{"compound": "Ag1 H2 Li1", "space_group": "Pmn21", "method": "DFT-PBEsol", "remark": "without LO-TO splitting", "maximum zone-center phonon frequency (no LO-TO splitting) [cm⁻¹]": 1304}
{"compound": "As1 Au3 S3", "space_group": "R3c", "method": "DFT-PBEsol", "remark": "without LO-TO splitting", "maximum zone-center phonon frequency (no LO-TO splitting) [cm⁻¹]": 366}
{"compound": "Ag3 Cd2 Eu1", "space_group": "Cmmm", "method": "SevenNet-0 (machine-learned potential)", "remark": "without LO-TO splitting", "maximum zone-center phonon frequency (no LO-TO splitting) [cm⁻¹]": 159}
{"compound": "O5 Si1 Zn3", "space_group": "R3m", "method": "rigid-ion Morse (force field)", "remark": "without LO-TO splitting", "maximum zone-center phonon frequency (no LO-TO splitting) [cm⁻¹]": 1067}
{"compound": "O5 Ta2", "space_group": "I4/mmm", "method": "DFT-PBEsol", "remark": "without LO-TO splitting", "maximum zone-center phonon frequency (no LO-TO splitting) [cm⁻¹]": 1044}
{"compound": "ZrTiSe4", "space_group": "P2/c", "method": "DFT-r2SCAN", "remark": "without LO-TO splitting", "maximum zone-center phonon frequency (no LO-TO splitting) [cm⁻¹]": 277}
{"compound": "Sb2 Se2 Te1", "space_group": "R-3m", "system": "(0001)-plane biaxial strain: +1%", "method": "PBE+D3(BJ)", "remark": "without LO-TO splitting", "maximum zone-center phonon frequency (no LO-TO splitting) [cm⁻¹]": 188}
{"compound": "As2 B4 In1 N3", "space_group": "Cm", "method": "PET-OMAD-S+D3(BJ) (machine-learned potential)", "remark": "without LO-TO splitting", "maximum zone-center phonon frequency (no LO-TO splitting) [cm⁻¹]": 1323}